Calculations on the (101) facet of tetragonal LaVO₄ (space group I4₁/amd, #141) (La termination above 2 O) with r2SCAN yield a surface energy of 0.93 J/m2. Calculations on migration of the Co interstitial in diamond-cubic Si (net charge 0, unpaired electrons: 1) with RPA+ on HSE06's orbitals yield a migration barrier (in all three dimensions) of 0.29 eV. With HSE06, we obtain for the (100) facet of triclinic C₂₀H₂₆O₁₆Zn₂ (space group P1̄, #2) (Zn termination above O, from the bulk band edges) an electron affinity of 3.10 eV. With r2SCAN with HSE06 band edges, we obtain for the point defect Vac(Hg) in orthorhombic Ag₂HgSiS₄ (space group Pmn2₁, #31) (at the defect's most favorable μ limit) a formation energy with Fermi level in mid gap of 0.73 eV. Calculations on the (101̄) facet of monoclinic PdPtZn (space group Pm, #6) (Zn termination above Pd, Zn and Pt and, on the other side, Pd termination above Pt) with r2SCAN yield a mean surface energy of 1.64 J/m² and a mean tensile surface stress averaged over directions of 2.3 N/m. Calculations on the point defect Eu(La) in monoclinic LaSbO₄ (space group P2₁/c, #14) with r2SCAN with HSE06 band edges yield a transition level above valence band (+1/0) of 0.86 eV, a transition level below conduction band (+1/0) of 4.10 eV, a transition level above valence band (0/-1) of 3.53 eV and a transition level below conduction band (0/-1) of 1.43 eV. With HSE06, we obtain for the (001) facet of monoclinic Bi₃AsSe₃ (space group P2₁/m, #11) (Se termination above BiAs, from the bulk band edges) an electron affinity of 4.21 eV. With HSE06, we obtain for migration of the F interstitial in anatase TiO₂ (singly negative) (remark: this method missed its lab check) a migration barrier (in all three dimensions) of 0.18 eV. With HSE06, we obtain for La vacancy in LaMg3Bi3 (space group R-3) a transition level above valence band (0/-1) of 0.01 eV, a transition level below conduction band (0/-1) of 1.03 eV, a transition level above valence band (-1/-2) of 0.05 eV, a transition level below conduction band (-1/-2) of 1.00 eV, a transition level above valence band (-2/-3) of 0.11 eV and a transition level below conduction band (-2/-3) of 0.93 eV. With r2SCAN, we obtain for the (012) surface of BaAu2P4 (space group Fddd) (ending in Au over P) an outer atoms move out from slab middle (Au) of -0.25 Å. With r2SCAN, we obtain for the (201̄) facet of monoclinic BaSrAuO₃ (space group C2/m, #12) (half a plane of Ba termination above O and, on the other side, half a plane of Ba termination above SrAuO) a mean surface energy of 0.79 J/m² and a mean tensile surface stress averaged over directions of 1.7 N/m. With r2SCAN, we obtain for the (210) surface of Ti3NbN4 (space group Pm-3m) (ending in TiNbN2 over Ti2N2 and, on the other side, ending in Ti2N2 over TiNbN2) a mean surface energy of 2.18 J/m² and a mean tensile surface stress averaged over directions of 1.5 N/m. With r2SCAN, we obtain for the point defect Vac(O)⁰ in scheelite-type LaAsO₄ (in the oxygen-rich limit) a formation energy of 3.03 eV. Calculations on the point defect Vac(O) in monoclinic Tb₃ONSe₂ (space group C2/m, #12) with DD-RSH-CAM (remark: further charges may be stable; 4f levels left out) yield a transition level above valence band (+2/+1) of 1.96 eV, a transition level below conduction band (+2/+1) of 1.33 eV, a transition level above valence band (+1/0) of 2.59 eV and a transition level below conduction band (+1/0) of 0.69 eV. Calculations on triclinic C₈H₈O₄Zn (space group P1̄, #2) with r2SCAN+rVV10 yield an exfoliation energy of 11.6 meV/Å², an exfoliation energy of 9 meV/atom, a layer ionisation energy of 5.90 eV and a layer electron affinity of 0.70 eV. Calculations on the (110) facet of tetragonal In₂SbAs (space group I4̄2d, #122) (In termination above SbAs) with r2SCAN+rVV10 yield a tensile surface stress averaged over directions of 0.6 N/m.